transition-state theory on HSE06-D3(BJ)//r2SCAN+rVV10 gives the reaction O-H* + MoF6 → O-MoF5* + HF at a full inhibitor layer of bis(dimethylamino)dimethylsilane (bound by SiMe2(NMe2)2 + H* → SiC4H12N* + C2H7N; 1.8 per nm²), less one molecule per cell, on amorphous Al<sub>2</sub>O<sub>3</sub> with 7.2 OH/nm² (at a gas pressure of 10 Pa, in a 1.11 nm² simulation cell) (remark: not checked against measurements; one patch of a glass that a learned potential made; the slab has a lower form; with estimated vibrations) an Arrhenius activation energy for reaction from the adsorbed state (400 °C) of 0.56 eV, a log10 of the first-order rate constant for reaction of the adsorbed species, in s⁻¹, at 400 °C of 9.0, a log10 of the reverse rate constant in s⁻¹ at 400 °C of 3.1 and a log10 of the reactive uptake coefficient at 400 °C of -1.3.
transition-state theory on optB88-vdW//r2SCAN+rVV10 gives the reaction Ru(C6H6)(chd) → Ru(C6H6)* + chd (Ru(C6H6)(chd) = (benzene)(1,3-cyclohexadiene)ruthenium) at a full inhibitor layer of (dimethylamino)trimethylsilane (bound by SiMe3(NMe2) + H* → SiC3H9* + C2H7N; 2.8 per nm²) on amorphous SiO<sub>2</sub> with 4.1 OH/nm² (at a gas pressure of 10 Pa, in a 1.45 nm² simulation cell) (remark: not checked against measurements; a higher saddle may lie on the way; from a constrained structure, not a true saddle; one patch of a glass that a learned potential made; the constraint may raise the top; the slab has a lower form; the true top may be higher; with estimated vibrations) an Arrhenius activation energy for reaction from the adsorbed state (250 °C) of 4.36 eV, a log10 of the first-order rate constant for reaction of the adsorbed species, in s⁻¹, at 250 °C of -29.2 and a log10 of the reactive uptake coefficient at 250 °C of -40.0.
transition-state theory on r2SCAN+rVV10 predicts that the reaction Ru(acac)2(CO)2 → Ru(acac)2(CO)* + CO* (Ru(acac)2(CO)2 = bis(acetylacetonato)dicarbonylruthenium) at a full inhibitor layer of aniline (bound by aniline → C6H6N* + ½ H2; 1.9 per nm²) on pristine Ru(0001) (at a gas pressure of 10 Pa, in a 1.57 nm² simulation cell) (remark: not checked against measurements; with estimated vibrations) has an Arrhenius activation energy for reaction from the adsorbed state (250 °C) of 0.25 eV, a log₁₀ of the Arrhenius prefactor for the surface reaction starting from the adsorbed state, in s⁻¹, at 250 °C of 13.1, a log10 of the first-order rate constant for reaction of the adsorbed species, in s⁻¹, at 250 °C of 10.7, a log10 of the reverse rate constant in s⁻¹ at 250 °C of 10.1 and a log10 of the forward rate per site in s⁻¹ at 250 °C, ignoring the reverse reaction of 4.1.
transition-state theory on rev-vdW-DF2//r2SCAN+rVV10 gives the reaction [C4H9S]* + GaCl3 → Cl* + [C4H9S]GaCl2* at a full inhibitor layer of butanethiol (bound by BuSH → C4H9S* + ½ H2; 5.9 per nm²) on pristine Mo(110) (at a gas pressure of 10 Pa, in a 1.54 nm² simulation cell) (remark: not checked against measurements; from a constrained structure, not a true saddle; the top may be a constrained point on the way into the layer; with estimated vibrations) an Arrhenius activation energy for reaction from the adsorbed state (250 °C) of 1.79 eV, a log10 of the first-order rate constant for reaction of the adsorbed species, in s⁻¹, at 250 °C of -5.2, a log10 of the reverse rate constant in s⁻¹ at 250 °C of -9.0 and a log10 of the reactive uptake coefficient at 250 °C of -19.2.
transition-state theory on r2SCAN+rVV10 predicts that the reaction O-H* + HfCpCl3 → O-Hf(C5H5)Cl2* + HCl (HfCpCl3 = trichloro(cyclopentadienyl)hafnium) on O-covered TiN(111) (1 ML O in the sites the next N layer would occupy), 1/3 of the O carrying H (at a gas pressure of 10 Pa, in a 0.93 nm² simulation cell) (remark: this method missed its lab check on sticking probabilities; a lower path may exist; other bonds change too) has an Arrhenius activation energy for reaction from the adsorbed state (250 °C) of 0.70 eV, a log₁₀ of the Arrhenius prefactor for the surface reaction starting from the adsorbed state, in s⁻¹, at 250 °C of 11.8, a log10 of the first-order rate constant for reaction of the adsorbed species, in s⁻¹, at 250 °C of 5.1, a log10 of the reverse rate constant in s⁻¹ at 250 °C of 1.9 and a log10 of the reactive uptake coefficient at 250 °C of -4.9.
transition-state theory on r2SCAN+rVV10 gives the reaction SiH2(NEt2)2 → SiH2(NEt2)* + NEt2* (SiH2(NEt2)2 = bis(diethylamino)silane) at a full inhibitor layer of (dimethylamino)trimethylsilane (bound by SiMe3(NMe2) → SiC5H14N* + ½ H2; 2.0 per nm²) on bare W(110) (1.48 nm² cell, gas at 10 Pa) (remark: not checked against measurements; from a constrained structure, not a true saddle; other bonds change too; the inhibitors move aside, over an unknown barrier; the top may be a constrained point on the way into the layer; with estimated vibrations) an Arrhenius activation energy for reaction from the adsorbed state (250 °C) of 0.22 eV, a log₁₀ of the Arrhenius prefactor for the surface reaction starting from the adsorbed state, in s⁻¹, at 250 °C of 11.7, a log10 of the first-order rate constant for reaction of the adsorbed species, in s⁻¹, at 250 °C of 9.6, a log10 of the reverse rate constant in s⁻¹ at 250 °C of -3.7 and a log10 of the reactive uptake coefficient at 250 °C of -4.3.
transition-state theory on HSE06-D3(BJ)//r2SCAN+rVV10 predicts that the reaction N-H* + MoO2Cl2 → N-MoO2Cl* + HCl at a full inhibitor layer of pivalic acid (bound by tBuCOOH + NH2* → C5H9O2* + NH3; 3.4 per nm²), less one molecule per cell, on amorphous Si<sub>3</sub>N<sub>4</sub>, surface groups: 4.3 NH<sub>2</sub>/nm² + 4.3 NH/nm² (at a gas pressure of 10 Pa, in a 1.16 nm² simulation cell) (remark: not checked against measurements; its edge-sharing tetrahedra may be unusually reactive; one patch of a glass that a learned potential made; the slab has a lower form; with estimated vibrations) has an Arrhenius activation energy for reaction from the adsorbed state (400 °C) of 1.43 eV, a log10 of the first-order rate constant for reaction of the adsorbed species, in s⁻¹, at 400 °C of 2.5, a log10 of the reverse rate constant in s⁻¹ at 400 °C of 11.0 and a log10 of the reactive uptake coefficient at 400 °C of -7.8.
transition-state theory on optB88-vdW//r2SCAN+rVV10 predicts that the reaction C4H4N* + H2O → pyrrole + OH* at a full inhibitor layer of pyrrole (bound by pyrrole + OH* → C4H4N* + H2O; 3.3 per nm²) on amorphous HfO2 with 6.7 OH per nm² (1.19 nm² cell, gas at 10 Pa) (remark: r2SCAN+rVV10 missed its lab check on layers' densities and losses; a higher saddle may lie on the way; one patch of a glass that a learned potential made) has an Arrhenius activation energy for reaction from the adsorbed state (250 °C) of 0.58 eV, a log10 of the first-order rate constant for reaction of the adsorbed species, in s⁻¹, at 250 °C of 6.4, a log10 of the reverse rate constant in s⁻¹ at 250 °C of 4.3 and a log10 of the reactive uptake coefficient at 250 °C of -1.3.
transition-state theory on rev-vdW-DF2//r2SCAN+rVV10 gives the reaction O-H* + Ru(tmm)(CO)3 → O-Ru(CO)3(tmm·H)* (Ru(tmm)(CO)3 = tricarbonyl(trimethylenemethane)ruthenium) on Cu2O(100) with 5.6 bridging OH per nm² (a model of copper's native oxide) (1.43 nm² cell, gas at 10 Pa) (remark: this method missed its lab check on sticking probabilities; with estimated vibrations) an Arrhenius activation energy for reaction from the adsorbed state (250 °C) of 0.91 eV, a log10 of the first-order rate constant for reaction of the adsorbed species, in s⁻¹, at 250 °C of 3.5, a log10 of the reverse rate constant in s⁻¹ at 250 °C of 7.5 and a log10 of the forward rate per site in s⁻¹ at 250 °C, ignoring the reverse reaction of -4.9.
transition-state theory on r2SCAN+rVV10 gives the reaction MoCl5 → MoCl4* + Cl* at a full inhibitor layer of acetylacetone (enol) (bound by Hacac → C5H7O2* + ½ H2; 2.7 per nm²), less one molecule per cell, on pristine Cu(111) (at a gas pressure of 10 Pa, in a 1.48 nm² simulation cell) (remark: not checked against measurements; an unconfirmed saddle; with estimated vibrations) an Arrhenius activation energy for reaction from the adsorbed state (400 °C) of 0.38 eV, a log₁₀ of the Arrhenius prefactor for the surface reaction starting from the adsorbed state, in s⁻¹, at 400 °C of 13.2, a log10 of the first-order rate constant for reaction of the adsorbed species, in s⁻¹, at 400 °C of 10.3, a log10 of the reverse rate constant in s⁻¹ at 400 °C of 10.7 and a log10 of the forward rate per site in s⁻¹ at 400 °C, ignoring the reverse reaction of 4.1.
transition-state theory on ωB97M-V//r2SCAN+rVV10 predicts that the reaction O-H* + Ru(EtCp)2 → O-Ru(EtCp)* + EtCpH (Ru(EtCp)2 = bis(ethylcyclopentadienyl)ruthenium) at a full inhibitor layer of (dimethylamino)trimethylsilane (bound by SiMe3(NMe2) + H* → SiC3H9* + C2H7N; 3.0 per nm²), less one molecule per cell, on hydroxylated m-ZrO<sub>2</sub>(-111) with 4.5 bridging OH/nm² (at a gas pressure of 10 Pa, in a 1.33 nm² simulation cell) (remark: not checked against measurements; with estimated vibrations) has an Arrhenius activation energy for reaction from the adsorbed state (250 °C) of 3.63 eV, a log10 of the first-order rate constant for reaction of the adsorbed species, in s⁻¹, at 250 °C of -22.5, a log10 of the reverse rate constant in s⁻¹ at 250 °C of 6.6 and a log10 of the reactive uptake coefficient at 250 °C of -29.6.
transition-state theory on r2SCAN+rVV10 gives the reaction GeCl4 → GeCl3* + Cl* on bare Ge(100), with buckled dimers (p(2×2)) (1.28 nm² cell, gas at 10 Pa) (remark: this method missed its lab check on sticking probabilities; a lower path may exist) an Arrhenius activation energy for reaction from the adsorbed state (250 °C) of 0.20 eV, a log₁₀ of the Arrhenius prefactor for the surface reaction starting from the adsorbed state, in s⁻¹, at 250 °C of 12.2, a log10 of the first-order rate constant for reaction of the adsorbed species, in s⁻¹, at 250 °C of 10.2, a log10 of the reverse rate constant in s⁻¹ at 250 °C of -9.4 and a log10 of the reactive uptake coefficient at 250 °C of -2.1.
transition-state theory on optB88-vdW//r2SCAN+rVV10 gives the reaction MoCl5 → MoCl4* + Cl* at a full inhibitor layer of acetic acid (bound by AcOH → C2H3O2* + ½ H2; 7.2 per nm²) on pristine Pt(111) (at a gas pressure of 10 Pa, in a 1.67 nm² simulation cell) (remark: not checked against measurements; a surface atom is drawn up, over an unknown barrier; an inhibitor lifts off the surface, over an unknown barrier; an unconfirmed saddle; each molecule is taken to wait as the bound ion; includes a rearrangement of the surface; the adsorbed precursor is ionized, so this holds only at about one per cell; the inhibitors move aside, over an unknown barrier; with estimated vibrations) an Arrhenius activation energy for reaction from the adsorbed state (400 °C) of 2.03 eV, a log10 of the first-order rate constant for reaction of the adsorbed species, in s⁻¹, at 400 °C of -3.3 and a log10 of the forward rate per site in s⁻¹ at 400 °C, ignoring the reverse reaction of -7.0.